Computed values

α-cristobalite SiO2(101) with 4.9 single silanols per nm², reaction Sn-O-H* + ZrCl4 → Sn-O-ZrCl3* + HCl (next cycle's ligand exchange; following O-H* + SnCl4 → O-SnCl3* + HCl and then O-SnCl3* + H2O → O-SnCl2(OH)* + HCl and then O-SnCl2(OH)* + H2O → O-SnCl(OH)2* + HCl and then O-SnCl(OH)2* + H2O → O-Sn(OH)3* + HCl; the grafted Sn is bonded to one O and one OH of the surface), 1.63 nm² cell by HSE06-D3(BJ)//r2SCAN+rVV10 with a ωB97M-V cluster correction (remark: r2SCAN+rVV10 missed its lab check on barriers; a lower path may exist; the starting surface has a lower form) => E_a (from the adsorbed state) 1.02 eV, transition-state energy relative to the separated reactants -0.96 eV, reverse barrier from the adsorbed products 0.05 eV, overall E_a (max. rise from any state to a later state, incl. desorption) 1.40 eV